Calculated properties

AM05 predicts that MgV2Ga4 [I4/mmm] has an enthalpy of formation of -0.22 eV atom⁻¹.

r²SCAN predicts that ordered Sc0.5In0.5N [No. 12] has an enthalpy of formation of -1.04 eV atom⁻¹.